Simulation summary

| crystal | space group | case | functional | remark | formation energy E_f [eV] |
|---|---|---|---|---|---|
| ordered W₀.₂₅Mo₀.₇₅Se₂ | Pmm2 | neutral Mo-on-Se antisite defect (site 1 of 4), supercell size: 24 atoms, reference: pure elements | rev-vdW-DF2 | - | 4.94 |
| MgSr₂H₆ | P3̄m1 | neutral H vacancy, supercell size: 27 atoms, reference: pure elements | PBE+D3(BJ) | doubtful: it includes the strain energy of another functional's geometry | 1.28 |
| TiBe₁₂ | C2/m | neutral Be vacancy (10-fold site), supercell of 26 atoms, under beryllium-rich conditions | PET-OMAD-S (machine-learned potential) | - | 1.61 |
| Ga₄In₅LaLu₂ | Pmm2 | neutral In vacancy (site 2 of 5), supercell size: 24 atoms, reference: pure elements | revPBE | doubtful: it includes the strain energy of another functional's geometry | 0.33 |
| ordered In₀.₅Al₀.₅P₀.₅As₀.₅ | P3m1 | neutral P vacancy, supercell size: 36 atoms, reference: pure elements | PBE | doubtful: it includes the strain energy of another functional's geometry | 2.91 |
| In4AlP4As | Cm | neutral Al-on-In antisite (site 3 of 4), 30-atom cell, from the pure elements | PBE | doubtful: it includes the strain energy of another functional's geometry | -0.92 |
| ordered GaP₀.₅Sb₀.₅ | R3m | neutral P-on-Ga antisite defect (next to 1 P and 3 Sb), supercell size: 28 atoms, reference: pure elements | PBE | - | 1.65 |
| ordered Cd₀.₄Zn₀.₆S₀.₈Se₀.₂ | Cm | neutral Zn-on-Cd antisite defect (site 2 of 2), supercell size: 30 atoms, reference: pure elements | vdW-DF | doubtful: it includes the strain energy of another functional's geometry | -0.71 |
| ordered Sn₀.₂₅Ge₀.₇₅O₂ | Cmmm | neutral O vacancy (site 2 of 3), supercell size: 24 atoms, reference: pure elements | PBEsol | - | 4.18 |
| cobalt ditelluride | Pnnm | neutral C at an interstitial site, supercell of 24 atoms, under tellurium-rich conditions | RPBE | doubtful: it includes the strain energy of another functional's geometry | 4.67 |
| Au₂LaSi₂ | I4/mmm | neutral Si-on-Au antisite defect, supercell size: 25 atoms, reference: pure elements | PBE | - | 1.50 |
| GaAl2NAs2 | Imm2 | neutral Ga vacancy, 30-atom cell, from the pure elements | PBE | - | 2.53 |
| SnCoRu₂ | Fm3̄m | neutral Ru-on-Sn antisite defect, supercell size: 32 atoms, reference: pure elements | PBEsol | - | 1.17 |
| WS2 | - | neutral S-on-W antisite in a sheet, 36-atom cell, W-rich | PBEsol | doubtful: it includes the strain energy of another functional's geometry | 7.49 |
| ordered MoS₀.₅Se₀.₅Te | Cm | neutral Te vacancy (site 1 of 4), supercell size: 24 atoms, reference: pure elements | r2SCAN | doubtful: it includes the strain energy of another functional's geometry | 2.69 |
| Zr2S2SeTe | P3m1 | neutral Te vacancy, 24-atom cell, from the pure elements | PBE+D3(BJ) | - | 1.56 |